First-principles data

Crystal  Space group  System  Theory  Remark  Substitution energy [eV]
Ru2Pt5AgAl7  Cm  Si incorporated on the Al sublattice (site 4 of 7), 1 out of 21  OFR2  doubtful: it includes the strain energy of another functional's geometry  0.12